Simulation summary

We ran DFT-r2SCAN on the (010) surface of Ni2SnSb [Pbcm] (10.2 Å film) and found that its DOS within ~0.2 eV of E_F is 0.562 states/eV per atom.
We ran DFT-HSE06 on a (001) slab of TiNi2Cu [#59] (13.1 Å thick film) and found that its calculated electronic band gap is 0.0 eV.
When a (101) slab of Ir5InGa4 [#123] (11.8 Å thick film) is calculated with DFT-r2SCAN, the surface energy is 2.1 J m-2.
When substitutional Sb on the Sc site (Sb_Sc) (15-fold site) in Sc5Si3 [#193] (1 out of 20) is calculated with DFT-r2SCAN, the lattice constant a is 7.899 angstrom, the cell length c is 5.829 angstrom, the mean dopant–neighbour distance over the 15 closest atoms is 3.323 angstrom and the ΔV_atom/V_atom is 0.122 %.
When a (010) slab of NiPS [#29] (11.0 Å thick film) is calculated with DFT-r2SCAN, the DOS within ~0.2 eV of E_F is 0.515 states/eV per atom.
When substitutional Mn on the Mg site (Mn_Mg) in MgCu2 [#194] (1 out of 12) is calculated with HISS, the DOS within ~0.4 eV of E_F is 0.276 states/eV per atom, the spin polarisation of the electronic states near the Fermi level is -1.97 %, the net spin magnetic moment per cell is 4.907 μ_B and the largest atomic spin magnetic moment is 4.711 μ_B.
We ran DFT-PBEsol on the (110) surface of YPtPdIn [F-43m] (4.7 Å film) and found that its work function is 3.4 eV.
When substitutional Hf on the Mo site (Hf_Mo) (site 2 of 2) in beta′-MoO3 (1 out of 8) is calculated with DFT (LDA) (remark: doubtful: it includes the strain energy of another functional's geometry), the substitutional energy is 0.1 eV.